Relaxed structures from a DFT study of Cu on Si's site at the Lomer edge dislocation in Si (Fd-3m)

They can include metastable forms and reference structures, such as a clean host or a free molecule. Learned potentials proposed many of the starting structures, and made any amorphous part.

The defect in the dipole's cell (CuSi559, charge -1), relaxed in r2SCAN:
560
Lattice="19.118 -19.3038 -1.9265 19.1181 19.3038 1.9234 0 0 15.3992" pbc="T T T"
Si 19.176 -17.247 -0.003
Si 21.196 -15.867 -0.004
Si 17.364 -15.844 -0.005
Si 15.869 -11.683 -0.008
Si 19.608 -11.744 -0.005
Si 23.456 -11.738 -0.004
Si 12.129 -11.521 0.016
Si 21.536 -10.352 -0.004
Si 25.441 -10.377 -0.004
Si 10.194 -10.266 0.012
Si 14.049 -10.267 0.011
Si 17.763 -10.324 -0.005
Si 8.272 -6.463 -0.001
Si 12.115 -6.462 -0.002
Si 15.825 -6.302 -0.003
Si 19.529 -6.194 -0.003
Si 23.394 -6.174 -0.002
Si 27.35 -6.045 -0.002
Si 31.275 -6.046 -0.002
Si 10.193 -5.229 -0.001
Si 6.489 -5.013 -0.001
Si 13.898 -5.013 -0.002
Si 17.579 -4.811 -0.003
Si 21.395 -4.808 -0.002
Si 33.337 -4.75 -0.001
Si 25.287 -4.75 -0.001
Si 29.312 -4.584 -0.002
Si 9.001 -1.233 -0.003
Si 11.385 -1.233 -0.002
Si 5.397 -0.756 -0.003
Si 14.988 -0.755 -0.004
Si 1.519 -0.7 -0.005
Si 18.868 -0.7 -0.006
Si 22.746 -0.659 -0.009
Si 35.878 -0.659 -0.01
Si 26.66 -0.577 0.011
Si 31.965 -0.578 0.011
Si 18.835 -18.591 1.923
Si 17.56 -14.486 1.921
Si 21.379 -14.496 1.922
Si 19.514 -13.109 1.922
Si 23.384 -13.139 1.922
Si 15.81 -12.99 1.922
Si 10.194 -8.988 1.932
Si 14.055 -8.987 1.932
Si 17.773 -8.984 1.921
Si 21.542 -8.961 1.921
Si 25.444 -8.942 1.922
Si 29.312 -8.936 1.922
Si 8.259 -7.729 1.929
Si 12.127 -7.728 1.928
Si 15.897 -7.605 1.929
Si 19.621 -7.564 1.921
Si 23.463 -7.578 1.922
Si 27.373 -7.494 1.922
Si 10.193 -3.98 1.922
Si 6.579 -3.708 1.922
Si 13.808 -3.708 1.921
Si 17.397 -3.449 1.919
Si 21.224 -3.432 1.92
Si 25.163 -3.357 1.929
Si 33.462 -3.358 1.929
Si 29.313 -3.126 1.926
Si 8.504 -2.466 1.922
Si 11.883 -2.467 1.923
Si 4.978 -2.089 1.923
Si 15.408 -2.088 1.921
Si 19.209 -2.046 1.92
Si 23.068 -2.017 1.92
Si 35.555 -2.017 1.919
Si 27.058 -1.917 1.933
Si 31.567 -1.918 1.933
Si 7.931 1.899 1.923
Si 12.455 1.899 1.923
Si 3.922 2.025 1.923
Si 16.466 2.025 1.923
Si 20.33 2.056 1.922
Si 24.132 2.099 1.922
Si 34.494 2.1 1.92
Si 27.643 2.475 1.929
Si 30.982 2.474 1.931
Si 10.193 3.11 1.923
Si 6.032 3.343 1.923
Si 14.354 3.342 1.923
Si 18.31 3.437 1.922
Si 22.143 3.459 1.921
Si 25.726 3.725 1.916
Si 32.898 3.725 1.916
Si 29.313 4.012 1.944
Si 8.253 7.478 1.923
Si 12.135 7.477 1.923
Si 16.05 7.565 1.922
Si 19.898 7.559 1.92
Si 23.637 7.62 1.916
Si 27.377 7.782 1.94
Si 10.194 8.918 1.923
Si 14.065 8.926 1.923
Si 17.969 8.949 1.922
Si 21.743 8.98 1.919
Si 25.456 9.036 1.935
Si 23.681 13.001 1.921
Si 16.112 13.129 1.924
Si 19.976 13.109 1.923
Si 18.11 14.495 1.923
Si 21.926 14.492 1.922
Si 19.183 -17.247 3.848
Si 21.202 -15.866 3.848
Si 17.374 -15.841 3.848
Si 15.882 -11.678 3.849
Si 19.614 -11.742 3.848
Si 23.459 -11.737 3.847
Si 12.124 -11.548 3.849
Si 21.539 -10.351 3.847
Si 25.442 -10.377 3.847
Si 10.194 -10.279 3.849
Si 14.045 -10.281 3.849
Si 17.772 -10.317 3.849
Si 8.269 -6.451 3.849
Si 12.118 -6.45 3.848
Si 15.833 -6.288 3.848
Si 19.529 -6.194 3.846
Si 23.392 -6.177 3.849
Si 27.349 -6.048 3.849
Si 31.276 -6.048 3.849
Si 10.193 -5.222 3.849
Si 6.485 -5.005 3.848
Si 13.902 -5.005 3.848
Si 17.586 -4.8 3.847
Si 21.396 -4.807 3.846
Si 29.312 -4.587 3.849
Si 9.002 -1.235 3.848
Si 11.385 -1.235 3.849
Si 5.402 -0.759 3.849
Si 14.984 -0.758 3.848
Si 1.528 -0.705 3.849
Si 18.86 -0.705 3.848
Si 22.734 -0.667 3.848
Si 35.89 -0.666 3.847
Si 26.672 -0.553 3.85
Si 31.954 -0.553 3.85
Si 7.539 0.55 3.849
Si 12.847 0.55 3.848
Si 3.592 0.672 3.849
Si 16.794 0.672 3.848
Si 20.671 0.713 3.848
Si 24.543 0.765 3.849
Si 34.082 0.766 3.847
Si 10.193 4.57 3.848
Si 6.16 4.74 3.848
Si 14.227 4.739 3.848
Si 18.127 4.807 3.848
Si 21.946 4.817 3.846
Si 25.623 5.026 3.844
Si 33.001 5.026 3.843
Si 8.227 6.03 3.848
Si 12.16 6.03 3.848
Si 16.121 6.164 3.848
Si 19.992 6.194 3.847
Si 23.696 6.313 3.846
Si 27.4 6.484 3.848
Si 31.225 6.485 3.848
Si 17.964 10.341 3.848
Si 21.732 10.32 3.845
Si 14.062 10.361 3.848
Si 16.043 11.725 3.848
Si 19.884 11.739 3.847
Si 12.133 11.81 3.849
Si 18.281 15.872 3.846
Si 22.108 15.854 3.844
Si 20.296 17.258 3.844
Si 25.284 -4.755 3.851
Si 33.34 -4.756 3.851
Si 28.122 1.24 3.851
Si 30.502 1.239 3.853
Si 29.313 5.236 3.863
Si 25.451 10.316 3.856
Si 23.609 11.699 3.853
Si 18.834 -18.59 5.774
Si 17.56 -14.486 5.775
Si 21.379 -14.496 5.774
Si 19.514 -13.109 5.774
Si 23.384 -13.139 5.773
Si 15.809 -12.99 5.775
Si 10.194 -8.987 5.766
Si 14.055 -8.986 5.765
Si 17.774 -8.982 5.776
Si 21.541 -8.963 5.773
Si 25.443 -8.943 5.773
Si 29.312 -8.937 5.773
Si 8.259 -7.728 5.769
Si 12.127 -7.727 5.769
Si 15.897 -7.603 5.769
Si 19.621 -7.562 5.774
Si 23.461 -7.581 5.773
Si 27.373 -7.496 5.773
Si 10.193 -3.981 5.775
Si 6.58 -3.709 5.776
Si 13.807 -3.709 5.775
Si 17.394 -3.451 5.775
Si 21.22 -3.436 5.773
Si 25.164 -3.352 5.772
Si 33.461 -3.353 5.772
Si 29.313 -3.123 5.772
Si 8.504 -2.467 5.774
Si 11.883 -2.467 5.775
Si 4.98 -2.09 5.776
Si 15.407 -2.089 5.774
Si 19.206 -2.048 5.775
Si 23.062 -2.023 5.773
Si 35.561 -2.023 5.772
Si 27.059 -1.906 5.772
Si 31.566 -1.906 5.772
Si 7.933 1.899 5.774
Si 12.454 1.898 5.774
Si 3.926 2.025 5.774
Si 16.461 2.025 5.774
Si 20.323 2.057 5.773
Si 24.119 2.1 5.773
Si 34.506 2.101 5.771
Si 27.627 2.474 5.772
Si 30.998 2.474 5.773
Si 10.193 3.11 5.774
Si 6.035 3.343 5.774
Si 14.351 3.343 5.774
Si 18.304 3.438 5.774
Si 22.133 3.462 5.773
Si 25.712 3.728 5.772
Si 32.912 3.729 5.772
Si 29.313 3.994 5.772
Si 8.254 7.477 5.774
Si 12.134 7.477 5.774
Si 16.047 7.565 5.774
Si 19.893 7.561 5.773
Si 23.624 7.625 5.773
Si 27.382 7.755 5.773
Si 10.194 8.918 5.774
Si 14.063 8.926 5.774
Si 17.966 8.951 5.773
Si 21.734 8.987 5.773
Si 25.461 9.022 5.773
Si 23.672 13.016 5.772
Si 16.115 13.125 5.776
Si 19.975 13.109 5.772
Si 18.109 14.497 5.772
Si 21.918 14.503 5.772
Si 19.175 -17.247 7.7
Si 21.196 -15.867 7.699
Si 17.363 -15.843 7.7
Si 15.868 -11.683 7.705
Si 19.607 -11.744 7.701
Si 23.455 -11.738 7.699
Si 12.128 -11.521 7.682
Si 21.535 -10.353 7.699
Si 25.44 -10.378 7.698
Si 10.193 -10.266 7.685
Si 14.049 -10.267 7.685
Si 17.763 -10.323 7.701
Si 8.272 -6.462 7.7
Si 12.115 -6.461 7.699
Si 15.825 -6.301 7.701
Si 19.529 -6.192 7.699
Si 23.391 -6.177 7.696
Si 27.349 -6.047 7.696
Si 31.276 -6.047 7.696
Si 10.193 -5.228 7.699
Si 6.489 -5.012 7.7
Si 13.898 -5.012 7.699
Si 17.579 -4.809 7.7
Si 21.396 -4.806 7.699
Si 25.284 -4.754 7.694
Si 33.34 -4.755 7.694
Si 29.312 -4.586 7.695
Si 9.002 -1.234 7.7
Si 11.385 -1.235 7.7
Si 5.402 -0.758 7.701
Si 14.984 -0.757 7.699
Si 1.527 -0.704 7.701
Si 18.86 -0.704 7.7
Si 22.734 -0.667 7.698
Si 35.89 -0.666 7.697
Si 26.672 -0.553 7.694
Si 31.953 -0.553 7.694
Si 7.539 0.55 7.7
Si 12.847 0.55 7.699
Si 3.592 0.672 7.7
Si 16.794 0.673 7.699
Si 20.671 0.714 7.699
Si 24.543 0.765 7.697
Si 34.082 0.766 7.696
Si 28.122 1.24 7.692
Si 30.502 1.24 7.693
Si 10.193 4.57 7.699
Si 6.16 4.74 7.699
Si 14.227 4.739 7.699
Si 18.127 4.807 7.699
Si 21.946 4.817 7.7
Si 25.623 5.026 7.701
Si 33.001 5.026 7.701
Si 29.312 5.235 7.681
Si 8.227 6.03 7.699
Si 12.16 6.03 7.699
Si 16.121 6.164 7.699
Si 19.992 6.194 7.699
Si 23.696 6.313 7.7
Si 27.4 6.484 7.697
Si 31.224 6.485 7.697
Si 17.965 10.339 7.7
Si 21.732 10.321 7.7
Si 25.45 10.318 7.689
Si 14.063 10.36 7.699
Si 16.045 11.722 7.699
Si 19.884 11.741 7.7
Si 23.608 11.7 7.692
Si 12.133 11.808 7.699
Si 18.286 15.867 7.698
Si 22.11 15.852 7.7
Si 20.299 17.256 7.699
Si 18.82 -18.592 9.624
Si 17.533 -14.486 9.627
Si 21.365 -14.497 9.625
Si 19.497 -13.113 9.626
Si 23.375 -13.141 9.624
Si 15.775 -13.003 9.632
Si 10.194 -9.005 9.624
Si 14.043 -9.006 9.626
Si 17.772 -8.983 9.624
Si 21.541 -8.96 9.623
Si 25.443 -8.941 9.622
Si 29.312 -8.935 9.622
Si 8.264 -7.738 9.624
Si 12.123 -7.738 9.623
Si 15.885 -7.617 9.625
Si 19.619 -7.563 9.623
Si 23.462 -7.577 9.622
Si 27.373 -7.493 9.622
Si 10.193 -3.983 9.624
Si 6.58 -3.711 9.625
Si 13.807 -3.711 9.625
Si 17.395 -3.451 9.624
Si 21.224 -3.431 9.625
Si 25.163 -3.357 9.615
Si 33.462 -3.358 9.616
Si 29.313 -3.126 9.618
Si 8.504 -2.468 9.624
Si 11.882 -2.469 9.625
Si 4.979 -2.091 9.626
Si 15.407 -2.091 9.624
Si 19.207 -2.047 9.625
Si 23.068 -2.017 9.626
Si 35.555 -2.017 9.625
Si 27.058 -1.917 9.611
Si 31.567 -1.917 9.611
Si 7.931 1.899 9.625
Si 12.455 1.899 9.625
Si 3.922 2.025 9.625
Si 16.466 2.025 9.624
Si 20.33 2.057 9.625
Si 24.131 2.099 9.624
Si 34.493 2.1 9.623
Si 27.643 2.475 9.614
Si 30.982 2.474 9.616
Si 10.193 3.11 9.625
Si 6.032 3.343 9.624
Si 14.354 3.342 9.625
Si 18.31 3.437 9.625
Si 22.143 3.459 9.626
Si 25.726 3.725 9.629
Si 32.898 3.725 9.628
Si 29.312 4.012 9.6
Si 8.252 7.477 9.624
Si 12.135 7.477 9.624
Si 16.05 7.565 9.625
Si 19.899 7.559 9.626
Si 23.637 7.62 9.63
Si 27.377 7.783 9.605
Si 10.194 8.917 9.625
Si 14.065 8.926 9.625
Si 17.97 8.949 9.626
Si 21.743 8.98 9.626
Si 25.456 9.037 9.609
Si 23.68 13.002 9.625
Si 16.115 13.126 9.622
Si 19.976 13.111 9.625
Si 18.109 14.498 9.625
Si 21.925 14.494 9.625
Si 19.097 -17.236 11.547
Si 21.151 -15.867 11.547
Si 17.255 -15.838 11.547
Si 15.868 -11.68 11.548
Si 19.607 -11.742 11.547
Si 23.455 -11.737 11.547
Si 12.106 -11.576 11.548
Si 21.535 -10.352 11.547
Si 25.44 -10.377 11.547
Si 10.194 -10.288 11.548
Si 14.022 -10.298 11.548
Si 17.762 -10.322 11.548
Si 8.272 -6.464 11.549
Si 12.114 -6.463 11.548
Si 15.825 -6.302 11.548
Si 19.528 -6.194 11.547
Si 23.394 -6.173 11.546
Si 27.35 -6.045 11.546
Si 31.275 -6.046 11.546
Si 10.193 -5.23 11.549
Si 6.49 -5.014 11.549
Si 13.897 -5.014 11.548
Si 17.579 -4.811 11.548
Si 21.395 -4.808 11.547
Si 33.337 -4.75 11.545
Si 25.287 -4.749 11.545
Si 29.312 -4.583 11.546
Si 9.001 -1.234 11.549
Si 11.385 -1.235 11.549
Si 14.988 -0.757 11.549
Si 26.66 -0.578 11.533
Si 31.965 -0.577 11.533
Si 7.536 0.549 11.549
Si 12.85 0.549 11.549
Si 3.585 0.671 11.55
Si 16.802 0.671 11.548
Si 20.685 0.712 11.548
Si 24.567 0.762 11.548
Si 34.058 0.763 11.547
Si 28.137 1.178 11.497
Si 30.488 1.179 11.5
Si 10.193 4.571 11.549
Si 6.154 4.74 11.549
Si 14.232 4.74 11.55
Si 29.311 5.219 11.516
Si 8.224 6.03 11.55
Si 12.162 6.03 11.55
Si 27.438 6.503 11.51
Si 31.184 6.503 11.51
Si 17.965 10.342 11.549
Si 21.734 10.32 11.549
Si 14.063 10.362 11.549
Si 16.044 11.726 11.549
Si 19.886 11.739 11.548
Si 23.62 11.686 11.549
Si 12.133 11.81 11.548
Si 22.109 15.852 11.55
Si 20.297 17.257 11.55
Si 5.398 -0.757 11.551
Si 1.52 -0.701 11.552
Si 18.868 -0.702 11.551
Si 22.746 -0.659 11.554
Si 35.879 -0.659 11.553
Si 18.141 4.807 11.551
Si 21.973 4.816 11.552
Si 25.68 5.032 11.554
Si 32.944 5.032 11.553
Si 16.129 6.162 11.55
Si 20.009 6.19 11.552
Si 23.731 6.3 11.556
Si 25.462 10.297 11.55
Si 18.281 15.872 11.551
Si 18.82 -18.591 13.471
Si 17.534 -14.487 13.468
Si 21.366 -14.497 13.47
Si 19.498 -13.113 13.469
Si 23.376 -13.141 13.47
Si 15.775 -13.004 13.465
Si 10.194 -9.005 13.473
Si 14.043 -9.006 13.47
Si 17.772 -8.983 13.472
Si 21.542 -8.96 13.471
Si 25.444 -8.941 13.471
Si 29.312 -8.935 13.472
Si 8.264 -7.738 13.474
Si 12.123 -7.738 13.473
Si 15.886 -7.617 13.471
Si 19.619 -7.563 13.472
Si 23.463 -7.576 13.471
Si 27.373 -7.493 13.472
Si 10.193 -3.984 13.473
Si 6.581 -3.712 13.473
Si 13.806 -3.712 13.473
Si 17.394 -3.453 13.472
Si 21.222 -3.436 13.472
Si 25.167 -3.353 13.472
Si 33.458 -3.354 13.472
Si 29.313 -3.122 13.472
Si 8.504 -2.469 13.473
Si 11.882 -2.469 13.474
Si 4.979 -2.093 13.474
Si 15.407 -2.092 13.472
Si 19.207 -2.051 13.472
Si 23.066 -2.024 13.472
Si 35.558 -2.024 13.471
Si 27.06 -1.907 13.472
Si 31.564 -1.908 13.472
Si 7.922 1.9 13.473
Si 12.465 1.9 13.473
Si 3.891 2.029 13.473
Si 16.496 2.029 13.473
Si 20.409 2.067 13.472
Si 24.317 2.137 13.472
Si 34.308 2.138 13.471
Si 27.976 2.432 13.471
Si 30.649 2.433 13.474
Si 10.193 3.112 13.473
Si 6.016 3.344 13.473
Si 14.37 3.343 13.473
Si 18.355 3.437 13.473
Si 22.252 3.464 13.473
Si 26.004 3.74 13.472
Si 32.622 3.742 13.472
Cu 29.311 4.221 13.471
Si 8.252 7.479 13.473
Si 12.135 7.478 13.474
Si 16.05 7.566 13.474
Si 19.9 7.56 13.473
Si 23.638 7.623 13.472
Si 27.4 7.727 13.472
Si 10.194 8.918 13.473
Si 14.065 8.927 13.473
Si 17.97 8.95 13.473
Si 21.744 8.982 13.473
Si 25.484 9.005 13.472
Si 23.681 13.002 13.472
Si 16.112 13.129 13.473
Si 19.976 13.109 13.473
Si 18.11 14.496 13.473
Si 21.925 14.492 13.473
Si 7.535 0.55 15.398
Si 12.85 0.55 15.397
Si 3.585 0.672 15.398
Si 16.802 0.672 15.397
Si 20.686 0.712 15.396
Si 24.567 0.762 15.397
Si 34.058 0.763 15.396
Si 28.137 1.179 15.445
Si 30.488 1.179 15.447
Si 10.193 4.571 15.398
Si 6.155 4.74 15.397
Si 14.232 4.739 15.397
Si 18.14 4.807 15.396
Si 21.973 4.816 15.394
Si 25.681 5.032 15.39
Si 32.944 5.032 15.39
Si 29.313 5.219 15.427
Si 8.225 6.03 15.397
Si 12.162 6.03 15.397
Si 16.129 6.162 15.397
Si 20.009 6.19 15.395
Si 23.731 6.299 15.389
Si 27.44 6.502 15.434
Si 31.185 6.503 15.433
Si 17.964 10.342 15.398
Si 21.734 10.321 15.396
Si 25.462 10.297 15.394
Si 14.062 10.362 15.398
Si 16.043 11.726 15.398
Si 19.885 11.74 15.398
Si 23.62 11.686 15.395
Si 12.133 11.811 15.398
Si 22.11 15.849 15.397
Si 18.284 15.868 15.398
Si 20.298 17.253 15.397
